DFT results

SrZn2MoN4 (P41212) by DFT (r2SCAN) => atomic volume 14 Å^3/atom
B4C(201) surface (Cmc21) by DFT (r2SCAN) (remark: may be polar) => specific surface energy 3.5 J m⁻²
PdSiSe3 (C2/m) by r2SCAN+rVV10 => atomic volume 24 Å^3/atom
C3S2 (Cmce) by r2SCAN+rVV10 => net magnetization 0.0 μ_B/atom
Zr2SnS6 (P-31m) by r2SCAN+rVV10 => calculated direct band gap 1.07 eV
AuTaSbS5 (P-1) by r2SCAN+rVV10 => D_calc 5.86 g/cc, E_compound − E_competing phases 59 meV/atom, cohesive energy 4.33 eV atom⁻¹, density of states at the Fermi energy 0.10 per eV per atom
MnPo2 (R-3m) by r2SCAN with spin-orbit coupling, self-consistent => magnetic anisotropy energy density K calculated self-consistently with r²SCAN 24.74 MJ/m³, MCA energy per magnetic atom calculated self-consistently with r²SCAN 13.595 meV
Ba2SnO3 (P21/c) by PET-MAD, harmonic, on a structure that the potential relaxed and DFT didn't => minimum optical mode frequency at Γ from a machine-learning force field (MLFF, imaginary modes negative) 39 cm-1, highest zone-centre mode wavenumber from an ML force field neglecting LO/TO splitting 602 cm-1, minimum phonon frequency over cell-doubling q-points with a machine-learned interatomic potential (negative values denote imaginary frequencies) 29 cm-1, frequency of the most unstable phonon mode with a machine-learned interatomic potential (negative, or 0 if all modes are stable) 0 cm-1, MLIP maximum phonon frequency 606 cm-1, first moment of the normalised phonon DOS from a machine-learned potential 214 cm-1